compound, space group, functional, average distance from Ta to its 12 nearest neighbors [Å]
ordered Ta₀.₂₅Nb₀.₇₅Pt, Fmm2, r2SCAN, 2.847